formula	system	functional	remark	electron affinity E<sub>vac</sub> − E<sub>C</sub> (bulk E<sub>C</sub>, avg. of both faces) [eV]
free-standing ZrO<sub>2</sub> slab (parent phase: polar orthorhombic Pca21, orientation: (100), cation layers: 8)	polar c axis, bare surfaces	HSE06 on r2SCAN+rVV10 geometries	not checked against measurements; the k-mesh can miss a band edge	3.04
free-standing (-101) slab of monoclinic (P21/c) HfO<sub>2</sub> with 8 cation layers	lattice relaxed parallel to the surface, original as-cut areas, both faces bare	one-shot HSE06 on r2SCAN+rVV10 orbitals and geometries	not checked against measurements; the k-mesh can miss a band edge	2.10
free-standing (-101) slab of monoclinic (P21/c) Hf<sub>0.5</sub>Zr<sub>0.5</sub>O<sub>2</sub> with 8 cation layers	alternate-plane Hf/Zr ordering, ε<sub>biaxial</sub> = +1.5%, bare surfaces	r2SCAN+rVV10	not checked against measurements; the k-mesh can miss a band edge	2.25
substrate-free brookite-type TiO<sub>2</sub> film ((001) orientation, 6 cation layers)	indexed in a 9.2 × 5.4 × 5.1 Å basis, double-sided H<sub>2</sub>O adsorption, 1 per side per 50 Å² cell	one-shot HSE06 on r2SCAN+rVV10 orbitals and geometries	not checked against measurements; sensitive to the arrangement of H; one-shot gaps come out too wide in this compound; the k-mesh can miss a band edge	4.02
a free-standing (100) film of 6 cation layers cut from β (C2/m) Ga2O3	indexed on a 12.2 × 3.0 × 5.8 Å cell, 2×1 cell, with 2 NH3 taken up on each face per 35 Å² cell	r2SCAN+rVV10	not checked against measurements; some molecules are loosely bound and turn easily; sensitive to the arrangement of H; the k-mesh can miss a band edge	2.25
(100)-cut slab of alpha-PbO<sub>2</sub>-type SnO<sub>2</sub> (Pbcn) with 10 cationic layers and vacuum on both sides	orientation given in the axes of a 4.7 × 5.7 × 5.2 Å cell, both faces clean	one-shot HSE06 on r2SCAN+rVV10 orbitals and geometries	not checked against measurements; a one-shot gap may be too wide; the k-mesh can miss a band edge	6.57